First-principles data

According to r2SCAN linear response, mean field, hexagonal BaCoN [P6<sub>3</sub>/mmc] (transition: Néel) has a T_N^MFA (linear response) of 1147 K. According to r2SCAN linear response, mean field, tetragonal KNiBrCl<sub>2</sub> [P4/mmm] has a T_N^MFA (linear response) of 678 K. At the r2SCAN linear response, mean field level, tetragonal RbV<sub>2</sub>HS<sub>2</sub> [P4/mmm] (transition: Néel) shows a T_N^MFA (linear response) of 1640 K. At the r2SCAN linear response, mean field level, tetragonal ZnCoSe<sub>2</sub> [I-42d] (transition: Néel) shows a T_N^MFA (linear response) of 393 K. At the r2SCAN linear response, mean field level, rhombohedral Cs<sub>2</sub>MnPdCl<sub>6</sub> [R-3m] (transition: Néel) shows a T_N^MFA (linear response) of 826 K. At the r2SCAN linear response level, GaMoO3 [R-3] (transition: Néel) shows a T_N^MFA (linear response) of 1981 K, a linear-response Curie–Weiss temperature Θ<sub>CW</sub> of -2588 K, a magnon band width W<sub>mag</sub> (linear-response method) of 425 meV and a spin-wave velocity (linear response) of 141.3 km s⁻¹. At the r2SCAN linear response, mean field level, monoclinic LiCd<sub>2</sub>FeTe<sub>4</sub> [Pm] shows a T_N^MFA (linear response) of 477 K. At the r2SCAN linear response, mean field level, orthorhombic BaMnCl<sub>5</sub> [Pmmm] shows a T_N^MFA (linear response) of 270 K. At the r2SCAN linear response, mean field level, tetragonal K<sub>2</sub>MnPdCl<sub>6</sub> [P4/m] (transition: Néel) shows a T_N^MFA (linear response) of 647 K. At the r2SCAN linear response, mean field level, orthorhombic RbCoO<sub>2</sub> [Ama2] (transition: Néel) shows a T_N^MFA (linear response) of 836 K. According to r2SCAN+U linear response, monoclinic cobalt trifluoride [C2/c] (transition: Néel) has a T_N^MFA (linear response) of 478 K, a magnon band width W<sub>mag</sub> (linear-response method) of 67 meV and a spin-wave velocity (linear response) of 22.7 km s⁻¹. At the r2SCAN linear response, mean field level, perovskite KVF3 [Pm-3m] shows a T_N^MFA (linear response) of 195 K.